[HSE06 + one-dimensional multiphonon theory] monoclinic HfO₂ [P2₁/c], vacancy-H pair (V(Hf)–Hᵢ), net spin 1 μB at charge -2 and 0 μB at charge -3 (remark: one charge is never the lowest (negative U); the carrier changes its orbital on the way; one vibration describes it poorly; the host also self-traps holes; from an extrapolated curve; near or past the s-wave limit, so it only shows fast capture; depends on where the coupling is taken; such values missed their lab check badly, and real capture can be far faster): direct multiphonon capture cross-section at 300 K (hole capture at charge -3) = 6.8e-13 cm², direct multiphonon capture cross-section at 150 K (hole capture at charge -3) = 1.2e-12 cm², direct multiphonon capture cross-section at 450 K (hole capture at charge -3) = 4.9e-13 cm², direct multiphonon capture coefficient at 300 K (hole capture at charge -3) = 4.5e-06 cm³/s, activation energy of the capture cross-section near 300 K (hole capture at charge -3) = -0.02 eV
[HSE06 + one-dimensional multiphonon theory] α-quartz SiO2 [P3221], N on O's site next to interstitial Li, net spin 1 μB at charge -1 and 0 μB at charge -2, in a metastable form at charge -2 (remark: one charge is never the lowest (negative U); the pair isn't bound at some charges; the repulsion is overstated; such values missed their lab check badly, and real capture can be far faster): direct multiphonon capture cross-section at 300 K (electron capture at charge -1) = 5.9e-24 cm², direct multiphonon capture cross-section at 450 K (electron capture at charge -1) = 1.3e-21 cm², direct multiphonon capture coefficient at 300 K (electron capture at charge -1) = 9.8e-17 cm³/s, activation energy of the capture cross-section near 300 K (electron capture at charge -1) = 0.39 eV
[HSE06 + one-dimensional multiphonon theory] zinc blende SiGe, Cu incorporated on the Si sublattice, an ordered alloy, net spin 0 μB at charge -1 and 1 μB at charge -2 (remark: the spin is unsure; other routes probably dominate; such values missed their lab check badly, and real capture can be far faster): direct multiphonon capture cross-section at 300 K (electron capture at charge -1) = 3.3e-20 cm², direct multiphonon capture cross-section at 150 K (electron capture at charge -1) = 1.4e-22 cm², direct multiphonon capture cross-section at 450 K (electron capture at charge -1) = 5.4e-19 cm², direct multiphonon capture coefficient at 300 K (electron capture at charge -1) = 6.7e-13 cm³/s, activation energy of the capture cross-section near 300 K (electron capture at charge -1) = 0.19 eV
[r2SCAN + one-dimensional multiphonon theory with HSE06 coupling] ZnSe, Se antisite on the Zn site, net spin 0 μB at charge 0 and 1 μB at charge -1 (remark: a lower electronic state was found; one vibration describes it poorly; from an extrapolated curve; other routes probably dominate; such values missed their lab check badly, and real capture can be far faster): direct multiphonon capture cross-section at 300 K (hole capture at charge -1) = 2e-16 cm²
[DD-r2SCAN + one-dimensional multiphonon theory with HSE06 coupling] 4H-SiC, As-H pair (As(Si)–Hᵢ), on the quasi-cubic site of Si, net spin 1 μB at charge +1 and 0 μB at charge 0, in a metastable form at charge 0 (remark: one charge is never the lowest (negative U); such values missed their lab check badly, and real capture can be far faster): direct multiphonon capture cross-section at 300 K (hole capture at charge 0) = 2.8e-17 cm²
[HSE06 + one-dimensional multiphonon theory] GaN, Li-F pair (Li(Ga)–Fᵢ), net spin 1 μB at charge -2 and 0 μB at charge -3 (remark: the pair isn't bound at some charges; such values missed their lab check badly, and real capture can be far faster): direct multiphonon capture cross-section at 300 K (electron capture at charge -2) = 9.3e-19 cm², direct multiphonon capture cross-section at 150 K (electron capture at charge -2) = 1.5e-19 cm², direct multiphonon capture cross-section at 450 K (electron capture at charge -2) = 2e-18 cm², direct multiphonon capture coefficient at 300 K (electron capture at charge -2) = 2.4e-11 cm³/s, activation energy of the capture cross-section near 300 K (electron capture at charge -2) = 0.06 eV
[HISS + one-dimensional multiphonon theory with HSE06 coupling] Si, S-Te pair (S(Si)–Te(Si)), net spin 1 μB at charge +1 and 0 μB at charge 0 (remark: depends on the cell's size; from an extrapolated curve; other routes probably dominate; such values missed their lab check badly, and real capture can be far faster): direct multiphonon capture cross-section at 300 K (electron capture at charge +1) = 8.7e-15 cm²
[r2SCAN + one-dimensional multiphonon theory with HSE06 coupling] zinc-blende GaAs [F-43m], Rh on Ga's site, net spin 2 μB at charge 0 and 3 μB at charge -1 (remark: the spin is unsure; the carrier changes its orbital on the way; from an extrapolated curve; other routes probably dominate; such values missed their lab check badly, and real capture can be far faster): direct multiphonon capture cross-section at 300 K (hole capture at charge -1) = 1e-19 cm²
[DD-r2SCAN + one-dimensional multiphonon theory with HSE06 coupling] β-Si₃N₄ [P6₃/m], B-C pair (B(Si)–C(Si)), net spin 1 μB at charge -2 and 0 μB at charge -3 (remark: the pair isn't bound at some charges; one vibration describes it poorly; the repulsion is overstated; such values missed their lab check badly, and real capture can be far faster): direct multiphonon capture cross-section at 300 K (electron capture at charge -2) = 1.4e-21 cm²
[DD-r2SCAN + one-dimensional multiphonon theory with HSE06 coupling] beta-Ga₂O₃, Mg-vacancy pair (Mg(Ga)–V(Ga)), on the Ga site with 4 O neighbours at a mean 1.84 Å and the Ga site with 6 O neighbours at a mean 2.00 Å, net spin 2 μB at charge -2 and 1 μB at charge -3, in a metastable form at charge -3 (remark: the pair isn't bound at some charges; its two charges lie on unlike sites; such values missed their lab check badly, and real capture can be far faster): direct multiphonon capture cross-section at 300 K (electron capture at charge -2) = 5.3e-20 cm²
[HSE06 + one-dimensional multiphonon theory] C-type Y₂O₃, Si incorporated on the Y sublattice, on the Y site with 6 O neighbours at a mean 2.28 Å, net spin 0 μB at charge +1 and 1 μB at charge 0 (remark: one charge is never the lowest (negative U); the carrier changes its orbital on the way; from an extrapolated curve; near or past the s-wave limit, so it only shows fast capture; depends on where the coupling is taken; such values missed their lab check badly, and real capture can be far faster): direct multiphonon capture cross-section at 300 K (electron capture at charge +1) = 4.5e-13 cm², direct multiphonon capture cross-section at 150 K (electron capture at charge +1) = 8.4e-13 cm², direct multiphonon capture cross-section at 450 K (electron capture at charge +1) = 3.1e-13 cm², direct multiphonon capture coefficient at 300 K (electron capture at charge +1) = 7.3e-06 cm³/s, activation energy of the capture cross-section near 300 K (electron capture at charge +1) = -0.02 eV
[HSE06 + one-dimensional multiphonon theory] rutile TiO₂ [P4₂/mnm], Zn incorporated on the Ti sublattice, net spin 1 μB at charge -1 and 0 μB at charge -2 (remark: one charge is never the lowest (negative U); depends on the cell's size; other routes probably dominate; such values missed their lab check badly, and real capture can be far faster): direct multiphonon capture cross-section at 300 K (electron capture at charge -1) = 6e-24 cm², direct multiphonon capture cross-section at 450 K (electron capture at charge -1) = 4.9e-23 cm², direct multiphonon capture coefficient at 300 K (electron capture at charge -1) = 7.4e-17 cm³/s, activation energy of the capture cross-section near 300 K (electron capture at charge -1) = 0.12 eV
[HISS + one-dimensional multiphonon theory with HSE06 coupling] HfZrO4 [Pc], Sc on Hf's site, net spin 1 μB at charge 0 and 0 μB at charge -1 (remark: the same atoms are lower as another defect; the host also self-traps holes; near or past the s-wave limit, so it only shows fast capture; such values missed their lab check badly, and real capture can be far faster): direct multiphonon capture cross-section at 300 K (hole capture at charge -1) = 4.6e-13 cm²
[DD-r2SCAN + one-dimensional multiphonon theory with HSE06 coupling] antiferrodistortive SrTiO₃, Rh incorporated on the Ti sublattice, net spin 2 μB at charge +1 and 1 μB at charge 0 (remark: depends on the cell's size; may include a distortion of the host itself; from an extrapolated curve; other routes probably dominate; such values missed their lab check badly, and real capture can be far faster): direct multiphonon capture cross-section at 300 K (electron capture at charge +1) = 3.7e-23 cm²
[HSE06 + one-dimensional multiphonon theory] monoclinic InGaZnO₄ [P2/m], Li-N pair (Li(Zn)–N(O)), with its cations ordered, on the O site with 2 Ga + 2 Zn neighbours at a mean 2.03 Å, net spin 2 μB at charge +2 and 1 μB at charge +1, in a metastable form at charge +2 (remark: one charge is never the lowest (negative U); such values missed their lab check badly, and real capture can be far faster): direct multiphonon capture cross-section at 300 K (hole capture at charge +1) = 4.3e-19 cm², direct multiphonon capture cross-section at 150 K (hole capture at charge +1) = 2.3e-20 cm², direct multiphonon capture cross-section at 450 K (hole capture at charge +1) = 1.7e-18 cm², direct multiphonon capture coefficient at 300 K (hole capture at charge +1) = 3.5e-12 cm³/s, activation energy of the capture cross-section near 300 K (hole capture at charge +1) = 0.10 eV
[HSE06 + one-dimensional multiphonon theory] cubic Sc₂O₃, vacancy on the O sublattice, net spin 0 μB at charge +2 and 1 μB at charge +1 (remark: from an extrapolated curve; other routes probably dominate; depends on where the coupling is taken; such values missed their lab check badly, and real capture can be far faster): direct multiphonon capture cross-section at 300 K (electron capture at charge +2) = 4.7e-17 cm², direct multiphonon capture cross-section at 150 K (electron capture at charge +2) = 3.1e-17 cm², direct multiphonon capture cross-section at 450 K (electron capture at charge +2) = 1e-16 cm², direct multiphonon capture coefficient at 300 K (electron capture at charge +2) = 5.3e-10 cm³/s, activation energy of the capture cross-section near 300 K (electron capture at charge +2) = 0.04 eV